First-principles data

CaFeNP (space group P4/nmm, no. 129); PBEsol; near-Fermi-level density of states (DOS, window half-width ≈ 0.4 eV): 0.380 states/eV per atom
MoSi2-type AlAu2, Ga atom occupying an Al lattice site, 1-in-16 replacement; r2SCAN; near-Fermi-level density of states (DOS, window half-width ≈ 0.4 eV): 0.231 states/eV per atom
Hf3Mn2Ru4Sc3 (space group I4/mmm, no. 139); PBEsol; near-Fermi-level density of states (DOS, window half-width ≈ 0.4 eV): 0.724 states/eV per atom; spin polarization near the Fermi level: -50.10 %; largest atomic spin magnetic moment: 1.907 Bohr magnetons; excess enthalpy over a mechanical mixture of P4/mmm Sc3MnRu2 and P4/mmm Hf3MnRu2: -3.644 meV per atom
Hf5Si3 (space group P63/mcm, no. 193), Au atom occupying a Hf lattice site (8-fold site), 1-in-20 replacement; TASK; near-Fermi-level density of states (DOS, window half-width ≈ 0.4 eV): 0.439 states/eV per atom
CoNi3Si7V (space group Amm2, no. 38); HSE12s; near-Fermi-level density of states (DOS, window half-width ≈ 0.4 eV): 0.239 states/eV per atom
MoO4W (space group C2/m, no. 12), Sb atom occupying a Mo lattice site, 1-in-6 replacement; r2SCAN; near-Fermi-level density of states (DOS, window half-width ≈ 0.4 eV): 0.302 states/eV per atom
Co2Fe3Rh (space group P4/mmm, no. 123); r2SCAN; near-Fermi-level density of states (DOS, window half-width ≈ 0.4 eV): 0.562 states/eV per atom; spin polarization near the Fermi level: -54.22 %; largest atomic spin magnetic moment: 3.266 Bohr magnetons
CGeV2 (space group R3m, no. 160); LDA; near-Fermi-level density of states (DOS, window half-width ≈ 0.4 eV): 0.680 states/eV per atom